Formula; Space group; Case; Theory; Remark; Result; measured
Y2RuPt; P4/mmm; (001) surface, ending in Pt over Y; DFT (r2SCAN); -; work function Φ 4.4 eV; -
tetragonal MgHgCd2Se4; I-42m; Va_Hg center; r²SCAN+rVV10 with HSE06 band edges; -; "unpaired-spin count for q = +2 0.00; unpaired-spin count for q = -1 1; unpaired-spin count for q = -2 0.00"; -
Föppl-structure dilithium peroxide; -; -; r²SCAN with HSE06 band edges; only lower bounds; "p-type pinning level above the valence band edge -0.69 eV; n-type pinning energy below the conduction band minimum 2.21 eV"; -
orthorhombic praseodymium orthoborate; Pnma; Va_Pr center; r²SCAN with HSE06 band edges; "further charges may be stable; 4f levels left out"; "(−2/−3) CTL above the VBM 2.10 eV; (−2/−3) CTL below the CBM 4.25 eV"; -
hexagonal hafnium metal (0001) surface; P6/mmm; terminated by Hf over 2 Hf; DFT (r2SCAN); -; work function Φ 3.3 eV; Hf (hcp, P63/mmc): work function 3.9 eV (photoemission)
rhombohedral InAlSb2; R3m; Si_Al center; r²SCAN+rVV10 with HSE06 band edges; -; "no-phonon line energy for hole trapping by the defect in charge state 0 0.99 eV; relaxation energy for hole capture in charge state 0 0.15 eV; average phonon energy ⟨ħω⟩ for hole trapping at a defect of charge 0 22 meV; lower bound on the Huang–Rhys factor S for hole capture in charge state 0 6.7; classical hole capture barrier (q = 0) 1.18 eV; luminescence peak if a centre of charge 0 captures a hole radiatively 0.84 eV"; -
epsilon-oxovanadium(V) phosphate (010) surface; Cc; terminated by half a layer of O over V; DFT (r2SCAN); -; outward relaxation of surface O atoms relative to the slab center -0.03 Å; -
LaCuS2; P21/c; Cu vacancy, in the growth that favours it most; r²SCAN with HSE06 band edges; further charges may be stable; defect formation energy of the -1 charge state for EF at the valence band edge 0.83 eV; -
Si; -; F migration by the interstitial mechanism, diamond-cubic, charge -1; CCSD(T) embedded in RPA+; not checked against measurements; energy barrier for migration in three dimensions 0.65 eV; -
orthorhombic MnGeO4 (010) surface; Cmmm; terminated by O over MnGeO2, from the bulk band edges; r²SCAN+U; -; ionization potential (IP) 8.0 eV; -
Pb6LaO7Cl; C2/m; -; hybrid DFT (HSE06); -; calculated bandgap in the monolayer limit 3.22 eV; -
RuSi0.75Ge0.25; P213; random alloy; DFT (r2SCAN); -; atomic volume 13 Å³ per atom; -